Calculated properties

r2SCAN+D3 predicts that a (112̄0)-oriented surface of (SF₃)(BF₄) (P6₃mc) has a surface energy of 0.15 J/m2.
r2SCAN meta-GGA predicts that a (101)-oriented surface of HfNb₁₄O₃₃ (P4̄m2) has a surface energy of 0.99 J/m2.
r2SCAN meta-GGA predicts that the (20-21) surface of Ta2CP (P63/mmc) has a surface energy of 2.15 J/m2.
r2SCAN+rVV10 gives a (201)-oriented surface of KTlTe (Pnma) a surface energy of 0.31 J/m2.
r2SCAN meta-GGA gives a (111)-oriented surface of HfTiO₄ (P2₁) a surface energy of 1.28 J/m2.
r2SCAN meta-GGA gives a (101̄)-oriented surface of Sr₂LuTaS₆ (P2₁/c) a surface energy of 0.52 J/m2.
r2SCAN meta-GGA gives a (001)-oriented surface of CaZn₉Si₂ (I4₁/amd) a surface energy of 0.62 J/m2.
r2SCAN meta-GGA predicts that the (10-17) surface of Gd3LuGe4O14 (R-3m) (remark: may be polar) has a surface energy of 1.52 J/m2.